{"formula": "scheelite SrWO4", "sg": "#88", "case": "electron carriers", "xc": "HSE06 + spin-orbit coupling", "thermoelectric power at 300 K and a carrier density of 1e+18 cm⁻³ [μV/K]": -661, "thermoelectric power at 300 K and a carrier density of 1e+19 cm⁻³ [μV/K]": -463, "thermoelectric power at 300 K and a carrier density of 1e+20 cm⁻³ [μV/K]": -270, "thermoelectric power at 300 K and a carrier density of 1e+21 cm⁻³ [μV/K]": -116}
{"formula": "trigonal SrNbAsO6", "sg": "#149", "xc": "r2SCAN", "peak electromechanical coupling k² of the shear thickness mode [%]": 1.0, "max. e31,f (clamped film) [C m⁻²]": 0.44, "energy-harvesting figure of merit FOM_max [GPa]": 1.3}
{"formula": "tetragonal CrTiSbO6", "sg": "#102", "xc": "r2SCAN+U", "root-mean-square displacement of Cr along one axis at 298 K [angstrom]": 0.053, "root-mean-square displacement of Ti along one axis at 298 K [angstrom]": 0.059, "root-mean-square displacement of Sb along one axis at 298 K [angstrom]": 0.050, "root-mean-square displacement of O along one axis at 298 K [angstrom]": 0.069}
{"formula": "Hg3SiS2F6", "sg": "P-3m1", "case": "holes", "xc": "r2SCAN + spin-orbit coupling", "thermoelectric power at 600 K and a carrier density of 1e+18 cm⁻³ [μV/K]": 819, "thermoelectric power at 600 K and a carrier density of 1e+19 cm⁻³ [μV/K]": 620, "thermoelectric power at 600 K and a carrier density of 1e+20 cm⁻³ [μV/K]": 422, "thermoelectric power at 600 K and a carrier density of 1e+21 cm⁻³ [μV/K]": 227}